First-principles data

Formula & Symmetry & System & Method & Remark & Result \\
\hline
ruthenium & P6$_{3}$/mmc, hexagonal & Br randomly substituted for Ru, 3.1 defects per 100 lattice sites & DFT (PBEsol) & - & density 12.5 g/cm³; volume change from the perfect crystal with as many sites (uncertain by 0.5 points or more) 1.2 % \\
NiSi & Pnma & randomly placed Zn atoms on Si sites, 12.0 per 100 lattice sites, or 24% of the Si sites & DFT (PBEsol) & a cell changed shape, which a film might not allow & density 6.66 g/cm³; volume change from the perfect crystal with as many sites (uncertain by 0.5 points or more) 0.9 % \\
polar orthorhombic (Pca21) HfO2 with Sr on 6.25% of the cation sites and W on 6.25% of the cation sites & - & stress-free, one quasi-random Hf28Sr2W2O64 cell & r²SCAN+rVV10 & - & density 10.127 g/cm³; effective polar phonon frequency 290 cm-1 \\
amorphous In2O3 & - & over 5 cells of 105 atoms & r²SCAN+rVV10 & a learned potential made the glass & density 7.03 g/cm³ \\
yttrium monosilicide & Cmcm, orthorhombic & vacancies created by randomly removing Si atoms, 12% Si-site defects, equivalent to 6.2 in every 100 lattice sites, spins initialized ferromagnetically & DFT (PBEsol) & relaxed without spin & density 4.49 g/cm³; volume change from the perfect crystal with as many sites (uncertain by 0.5 points or more) -0.3 % \\
molybdenum & Im-3m, cubic & Sn randomly substituted for Mo, 12.0 defects per 100 lattice sites & DFT (PBEsol) & - & density 10.4 g/cm³; volume change from the perfect crystal with as many sites (uncertain by 0.5 points or more) 3.5 % \\
rhodium & Fm-3m, cubic & Ar randomly substituted for Rh, 2.9 defects per 100 lattice sites & DFT (PBEsol) & - & density 12.3 g/cm³; volume change from the perfect crystal with as many sites (uncertain by 0.5 points or more) 1.4 % \\
monoclinic (P21/c) Hf0.5Zr0.5O2 with Sr on 6.25% of the cation sites and Nb on 12.5% of the cation sites & - & stress-free, one quasi-random Hf13Zr13Nb4Sr2O64 cell & r²SCAN+rVV10 & - & density 7.555 g/cm³; effective polar phonon frequency 332 cm-1 \\
solid Li2Pb2(OtBu)6 & - & molecular crystal, space group P21/c, 2 formula units per primitive cell & rev-vdW-DF2 & - & density 1.751 g/cm³; lattice constant along the unique axis 18.292 Å \\
amorphous Ru36Mo54N10 & - & melt-quenched & DFT (PBEsol) & a learned potential made the glass & density 10.6 g/cm³ \\
solid Hf(C15H39N4Si3)(NHtBu) (C15H39N4Si3 has SMILES C[Si](C)(C)[N-]CCN(CC[N-][Si](C)(C)C)CC[N-][Si](C)(C)C) & - & molecular crystal, space group Cc, 2 formula units per primitive cell, hypothetical packing copied from the Zr analogue, an ordered model of a disordered crystal & rev-vdW-DF2 & - & density 1.452 g/cm³; lattice constant along the unique axis 20.396 Å; lowest optical phonon wavenumber at Γ 26 cm-1 \\
copper dialuminide & I4/mcm, tetragonal & Ar randomly substituted for Al, 6.2 defects per 100 lattice sites, i.e. 9% of the Al sublattice & DFT (PBEsol) & the lattice partly rebuilt itself on relaxing; a cell changed shape, which a film might not allow; not fully relaxed & density 4.23 g/cm³; volume change from the perfect crystal with as many sites (uncertain by 0.5 points or more) 8.4 % \\
solid C6H14S2Te (SMILES CC(C)S[Te]SC(C)C) & - & crystal of discrete molecules packed in P-1, 2 f.u. in the primitive cell & rev-vdW-DF2 & - & density 1.873 g/cm³; lowest optical phonon wavenumber at Γ 46 cm-1 \\
amorphous Ta39Al14N47 & - & - & r2SCAN meta-GGA & not checked against measurements; a learned potential made the glass & density 11.05 g/cm³; rough bulk modulus 220 GPa \\